Calculated properties

r2SCAN+SOC gives an intermetallic PtAg$_2$(10$\bar{1}$1) slab in P$\bar{3}$m1, trigonal (6.9 Å film) a vacuum work function of 4.61 eV. N12 predicts that an intermetallic Sc$_3$Ru$_2$IrAl$_3$(10$\bar{1}$0) slab in P$\bar{6}$2m, hexagonal (17.6 Å film) has a vacuum work function of 3.05 eV. r2SCAN+rVV10 predicts that the (110) surface of PtHg in P4/mmm (12.6 Å film) has a vacuum work function of 4.80 eV. v2-sregTM gives an intermetallic AuAg$_8$(110) slab in I4/mmm, tetragonal (12.2 Å film) a vacuum work function of 4.30 eV. PBEsol predicts that a (010) slab of Y$_3$C (yttrium carbide) in Immm, orthorhombic (9.9 Å film) has a vacuum work function of 2.78 eV. LDA gives an intermetallic CoPt$_3$Ni$_3$(11$\bar{2}$0) slab in R3m, rhombohedral (6.6 Å film) a vacuum work function of 4.94 eV. TM predicts that an intermetallic YPd$_3$Au$_4$(100) slab in Immm, orthorhombic (9.9 Å film) has a vacuum work function of 4.45 eV. HSE06 gives the (110) surface of NbPdZn2 in P4/mmm (4.1 Å film) a vacuum work function of 4.31 eV. HSE06 gives the (100) surface of WAlO4 in Cmmm (12.7 Å film) (remark: doubtful: the k-mesh, or the interpolation on it, may be too coarse) a vacuum work function of 7.42 eV. r2SCAN+rVV10 predicts that the point defect $\mathrm{Pb_{Bi}}$ in a sheet of ordered BiSbS$_{1.5}$Te$_{1.5}$ (1 in 4) (remark: doubtful) has a vacuum work function of 5.44 eV. r2SCAN gives the (101) surface of Ti5RhPd4 in P4/mmm (8.4 Å film) a vacuum work function of 3.87 eV. PBEsol gives an intermetallic Hf$_2$TaNi(110) slab in P4/mmm, tetragonal (8.8 Å film) a vacuum work function of 4.20 eV.